First-principles data

compound, symmetry, case, theory, remark, lowest zone-centre optic mode frequency (negative when imaginary) [cm-1]
SiGe, Imm2, -2% biaxial strain in the (001) plane, Tersoff (force field), -, 112.4
GeSi3, "R3m, rhombohedral", 1 GPa, Tersoff (force field), -, 144.1
Ga2S2Te, "I4/mmm, tetragonal", -, PBE+D3(BJ), -, 74.47
IrLaSi3, "I4mm, tetragonal", under biaxial strain of -1.5% in the (110) plane, r2SCAN, -, 113.7
delta-SnAu, -, -, PBE, -, 49.62
PtSe2, -, sheet, GFN1-xTB (tight binding), -, 145.3
ZnSnP2, P-4m2, -, r²SCAN+SOC, -, 84.87
Li2SbNbO6, "R-3, rhombohedral", -, PET-OMat-S (machine-learned potential), -, 118.9
rhombohedral NbLiO3, "R3c, rhombohedral", 3 GPa, PBE, -, 141.4
rhombohedral graphite (C), "R-3m, rhombohedral", "+1.5% biaxial strain parallel to (0001), zero out-of-plane strain", rev-vdW-DF2, -, 854.5
LuAuAl, F-43m, -, PBE, -, 124.1
SnSiO4, Cmmm, "+1% biaxial strain in the (010) plane, other dimensions held", SevenNet-l3i5 (machine-learned potential), -, 161.6
BiSbSeTe2, -, "two-dimensional structure, in-plane εxx = εyy = +2%", PET-OMAD-S (machine-learned potential), -, 38.22
NiAs-type CuSn, -, -0.5% [0001] uniaxial strain, LDA, -, 125.7
NiPS3, -, two-dimensional structure, optB88-vdW, doubtful, 103.1
NiCoAl2, R3m, -, EAM (force field), doubtful: it relaxed to a cell whose proportions differ from the given one's by over 8%, 92.57